| Compound | Space group | Case | Theory | Result |
|---|---|---|---|---|
| BaCoO2 | P3121 | gap: HSE06, wavelength: 589, thickness: 500 | an independent-particle absorption spectrum (r2SCAN+U, shifted to HSE06's gap) | calculated energy of the absorption threshold above the fundamental gap 0.73 eV; n(589 nm) 2.03; Δn at 589 nm 0.002 |
| alpha-LiAlH4 | P21/c | - | the RPA on a reaction (on r2SCAN's orbitals) | RPA H2 release energy 0.20 eV per molecule |
| TiPd2 | I4/mmm | (112) surface | r2SCAN meta-GGA | γ_surf 1.78 J/m² |
| Cu2SnTe2S | Cmc21 | - | r2SCAN meta-GGA | D_calc 5.76 g cm⁻³; energy relative to competing phases 59 meV per atom; E_coh 3.30 eV/atom; DOS at E_F 0.05 per eV per atom |